## K2RbSe4Ta (space group I-42m, No. 121)
MACE-MPA-0 (machine-learned potential) results
remark: doubtful: the cell is unstable against strain in DFT
elastic constant C11: 29.75 GPa
elastic constant C12: 11.76 GPa
elastic constant C13: 9.10 GPa
elastic constant C33: 22.53 GPa
elastic constant C44: 3.34 GPa

## Cl6CuSn (space group R-3, No. 148)
PBEsol results
remark: doubtful: the cell is unstable against strain in DFT
elastic constant C11: 20.32 GPa
elastic constant C12: 32.76 GPa
elastic constant C13: 23.46 GPa
elastic constant C33: 68.84 GPa
elastic constant C44: -16.24 GPa

## MgYZn2Hg (space group I-4m2)
HSEsol results
remark: doubtful: the cell is unstable against strain in DFT
elastic constant C11: 61.21 GPa
elastic constant C12: 91.56 GPa
elastic constant C13: 56.11 GPa
elastic constant C33: 111.8 GPa
elastic constant C44: 42.60 GPa

## Au2InPdSb (space group P3m1, No. 156)
PBEsol results
remark: doubtful: the cell is unstable against strain in DFT
elastic constant C11: 118.7 GPa
elastic constant C12: 118.8 GPa
elastic constant C13: 100.6 GPa
elastic constant C33: 84.55 GPa
elastic constant C44: 23.80 GPa